DFT results

With HSE06 on r²SCAN geometries, we obtain for an O atom (bonded to 1 Ga and 2 Zn at 1.80 to 1.97 Å) in low-density a-InGaZnO<sub>4</sub> (ρ = 5.53 g/cm³) (defect-free, quenched sample 1) (remark: such values missed their lab check; a learned potential made the glass; the sign means little, as η is near 1) a ¹⁷O quadrupole coupling constant (C_Q) of 4.73 MHz.